monoclinic AgZnGaSe₃ (Cm) was studied in r²SCAN+rVV10, where its magnetic moment equals 0.0 Bohr magnetons per atom.